- hexagonal silicon carbide (space group P6₃mc), interstitial B at the C core of the basal 90° Shockley partial, 4H polytype, Burgers vector 1/3⟨1-100⟩, line along ⟨11-20⟩, glide plane (0001), core structure: glide set, with the single-period reconstruction, one defect per 12.3 Å of line: DFT-r2SCAN distance between boron and its closest atom in the bulk, charge +1 1.74 Å, Lowdin charge of B, bulk defect in charge state +1 -0.25 e